Computed values

KTlAgBr6 in C2
functional: r2SCAN+rVV10
hole effective mass along the b axis: 2.6 m₀
hole mass 3° off the c-axis: 12 m₀
m* of holes at 3° from the normal to (100): 26 m₀

La2Ni2Al in Immm
functional: r2SCAN meta-GGA
plasma frequency: 3.43 eV
root mean square (RMS) electron velocity on the Fermi surface: 3.53 ×10⁵ m/s
bulk resistivity × electron mean free path: 15.5 ×10⁻¹⁶ Ω m²
ωp,min: 3.40 eV
largest principal plasma frequency: 3.46 eV
ρλ product along the best axis: 14.2 ×10⁻¹⁶ Ω m²